DFT results

intermetallic Cu4Au (C2/m) by r2SCAN meta-GGA -> real dielectric function ε_1(633 nm) -10, imaginary permittivity ε″ at 633 nm 8.9
ZrTe2 (P63mc) by r2SCAN+rVV10 -> Drude plasma energy ħΩ_p 1.48 eV, rms band velocity at the Fermi level 3.30 ×10⁵ m/s, electrical resistivity times electron MFP 87.5 ×10⁻¹⁶ Ω m², minimum unscreened plasma frequency 0.33 eV, highest plasma frequency ω_p in any direction 1.80 eV, resistivity × MFP along the best axis 59.6 ×10⁻¹⁶ Ω m²